Simulation summary

Crystal & Symmetry & System & Functional & Remark & Net magnetic moment [μB per atom] \\
\hline
Tl2CrF6 & P-3m1 & - & DFT-PBEsol & - & 0.2 \\
westerveldite (iron arsenide) & - & (0 0 1) surface, d$_{slab}$ = 5.9 Å & DFT-HSE06 & not the ground state & 1.4 \\
Co4Pt5Ni4 & I4/m & (100) surface, 9.4 Å film & DFT-PBEsol & - & 1.0 \\
trigonal TaCrN(10$\bar{1}$0) surface & P31m & d$_{slab}$ = 13.1 Å & DFT-PBEsol & - & 0.1 \\
rhombohedral BaOsF$_{6}$(11$\bar{2}$0) surface & R$\bar{3}$ & d$_{slab}$ = 11.2 Å & DFT-r2SCAN & - & 0.2 \\
tetragonal MnAl$_{4}$(1 1 0) surface & I4/m & d$_{slab}$ = 8.8 Å & DFT-PBEsol & - & 0.4 \\
tetragonal Mn$_{3}$Fe$_{4}$(1 0 0) surface & I4mm & d$_{slab}$ = 4.9 Å & DFT-PBEsol & doubtful & 1.3 \\
rhombohedral InCrO$_{3}$(0001) surface & R$\bar{3}$ & d$_{slab}$ = 9.4 Å & DFT-HSE06 & - & 0.6 \\
monoclinic CaRuPb$_{2}$O$_{6}$ & P2$_{1}$/c & - & AM05 & - & 0.1 \\
ScVSb & - & (001) slab, slab thickness of about 13 Å, indexed in the ordered cell, Sc atoms nearest the surface replaced with Hf & DFT-PBEsol & - & 0.0 \\
trigonal BaOsFeO$_{6}$(11$\bar{2}$0) surface & P312 & d$_{slab}$ = 7.6 Å & DFT-HSE06 & - & 0.5 \\
tetragonal Zr$_{3}$Fe(1 1 0) surface & P4/mmm & d$_{slab}$ = 4.5 Å & DFT-r2SCAN & doubtful & 0.0 \\
monoclinic FeBiSbF$_{8}$ & Cm & - & BEEF-vdW & - & 0.4 \\
Rb2P2MnS6 & P21/c & (010) surface, 18.3 Å film & GAM & - & 0.5 \\
tetragonal Rh$_{4}$CoAl$_{5}$(1 0 1) surface & P4/mmm & d$_{slab}$ = 11.6 Å & BLYP & - & 0.0 \\
tetragonal CoPt$_{2}$Pd$_{2}$(1 1 0) surface & I4/mmm & d$_{slab}$ = 7.6 Å & DFT-PBEsol & - & 0.6 \\
hexagonal MnPtGe(11$\bar{2}$0) surface & P$\bar{6}$m2 & d$_{slab}$ = 6.4 Å & DFT-HSE06 & - & 1.5 \\
rhombohedral PdNiF$_{6}$(10$\bar{1}$0) surface & R$\bar{3}$ & d$_{slab}$ = 7.1 Å & HSE12 & - & 0.1 \\
tetragonal Np$_{2}$Pt$_{2}$In & P4/mbm & - & DFT-PBEsol & not the ground state & 1.5 \\
monoclinic Hf$_{2}$TiVTe$_{8}$ & C2/m & - & DFT (LDA) & - & 0.1 \\
cubic IrCoCuAl(1 1 0) surface & F$\bar{4}$3m & d$_{slab}$ = 8.2 Å & vdW-DF & - & 0.4 \\
trigonal TiCu$_{2}$F$_{8}$ & P$\bar{3}$m1 & - & BLYP & - & 0.1 \\
orthorhombic iron monoaluminide & Imma & - & MS-PBEl & - & 1.0 \\
Fe4Rh5Cu & P4/mmm & (101) surface, 11.7 Å film & DFT-r2SCAN & - & 1.9 \\